Computed values

Within TASK, Fe substituting for Ga near the a-Al<sub>2</sub>O<sub>3</sub>/a-InGaZnO<sub>4</sub> interface (within a-InGaZnO<sub>4</sub>, 0.4 Å beyond interface 2, first shell of 5 O) (remark: one site in one model) is found to have an effective correlation energy U (charge 0) of 2.43 eV.
Within PBEsol on r2SCAN geometries, a hafnium-for-aluminum substitution (HfAl) in Al3 Ni2 (No. 164) (lowest of the nonequivalent sites, elemental-reference or zero-vacancy-energy bounds for the rich limits, equilibrium with other compounds disregarded) (remark: not checked against measurements) is found to have a solution energy (Ni-rich, Hf from bulk Hf) of -0.04 eV and a solution energy (Al-rich, Hf from bulk Hf) of 1.00 eV.
The rhodium interstitial (Rh<sub>i</sub>) in NbN (niobium(III) nitride) (No. 187) was studied in DFT-r2SCAN, where its Bader charge of Rh equals -0.53 e, its magnetic moment of Rh equals 0 μB, its relaxation volume equals 22.8 Å³, its shortest Rh-N distance equals 1.93 Å and its shortest Rh-Nb distance equals 2.31 Å.
A silicon–silicon defect pair (SiN–SiN) in beta-trisilicon tetranitride (charge state -1, total spin 1/2, N sites with CN = 3 (avg. N–Si 1.73 Å) and CN = 3 (avg. 1.73 Å), point group ≈ C1) was studied in DD-PBE0 on HSE06 geometries (remark: this charge is never the stable one), where its net spin on all the N atoms equals 0.39 electrons and its net spin on all the Si atoms equals 0.61 electrons.
Within detailed balance with unit sticking on optB88-vdW//rev-vdW-DF2, Al(C2H5)2(acac) adsorbed on Al/Ru-terminated RuAl(110) (acac: acetylacetonate) (remark: the same calculation in rev-vdW-DF2 missed its lab check on binding energies) is found to have a log10 of the desorption rate constant in s⁻¹ (200 °C) of -4.6, a log10 of the desorption rate constant in s⁻¹ (300 °C) of -0.1 and a log10 of the desorption rate constant in s⁻¹ (400 °C) of 3.0.
a Ga vacancy near the interface of SiO2 on GaN(1-100) (6.3 Å into the GaN from interface 1, at a site bonded to 4 N) was studied in DFT-HSE06 (remark: one site in one model; this method missed its lab check), where its isotropic N-14 hyperfine coupling of the atom with the most spin (charge state -2) equals 39.1 MHz.
the encounter complex of ReF6 and (CH3)2NNH2 in the gas-phase protolysis yielding Re(CH3N(CH3)NH)F5 and HF (doublet) was studied in ωB97X-D3(BJ), where its H-F distance (bond that the reaction forms) equals 1.97 Å and its H-F Mayer bond order (bond that the reaction forms) equals 0.00.
a short-circuited W(110)/wurtzite Ga<sub>0.67</sub>Sc<sub>0.33</sub>N(0001)/W(110) capacitor (8 cation planes thick, ordered alloy with zigzag chains of the rarer cation, bcc W strained to fit the film, single domain, planes counted from the interface that the polarization points away from) was studied in r2SCAN+rVV10 (remark: not checked against measurements; an interface reacted), where its mean cation Bader charge in cation plane 1 equals 1.43 e, its mean cation Bader charge in cation plane 2 equals 1.69 e, its mean cation Bader charge in cation plane 3 equals 1.70 e, its mean cation Bader charge in cation plane 4 equals 1.70 e, its mean cation Bader charge in cation plane 5 equals 1.70 e and its mean cation Bader charge in cation plane 6 equals 1.70 e.
The Co_Cu–Cl_Cu defect pair in Cu (copper) (No. 225) (supercell with 108 lattice sites) was studied in PBEsol on rescaled r2SCAN geometries (remark: the same calculation in r2SCAN missed its lab check on indium's pairs in Cu and Ag), where its binding energy (of the most stable configuration found, positive if they attract) equals 0.061 eV.
Within ωB97M-V/SMD//B3LYP-D4 with no outer waters, [WOF<sub>4</sub>(OH)]²⁻(aq) (six-coordinate octahedral, total spin 1/2) is found to have a lowest Wiberg bond order from W to F of 0.42, a highest Wiberg bond order from W to F of 0.53, a Wiberg bond order from W to oxo of 1.67 and a Wiberg bond order from W to hydroxide of 0.67.
Within PBEsol on rescaled r2SCAN geometries, an isolated 2.92 nm thick (111) slab of TaN (tantalum(III) nitride) (No. 225) (23-atomic-layer slab, Ta termination on both surfaces, 300 K, current ∥ [10-1]) (remark: not checked against measurements) is found to have a ballistic conductance per width (Fermi level shifted by -0.2 eV) of 35.9 G₀/nm, a ballistic conductance per width (Fermi level shifted by -0.1 eV) of 35.0 G₀/nm, a ballistic conductance per width (Fermi level shifted by +0.1 eV) of 35.7 G₀/nm and a ballistic conductance per width (Fermi level shifted by +0.2 eV) of 38.6 G₀/nm.
Within DFT-r2SCAN, tetragonal (P42/nmc) Hf<sub>0.75</sub>Zr<sub>0.25</sub>O<sub>2</sub>:Ba with Ba at a cation-site fraction of 6.25% and compensating V_O at an O-site fraction of 3.12% (cell and ions relaxed to zero stress, single Hf<sub>23</sub>Zr<sub>7</sub>Ba<sub>2</sub>O<sub>62</sub> SQS cell) (remark: the same calculation in r2SCAN+rVV10 missed its lab check; the tetragonal cell is distorted, and is tetragonal only on average) is found to have an energy relative to the polar Pca21 phase of 3.3 meV per formula unit.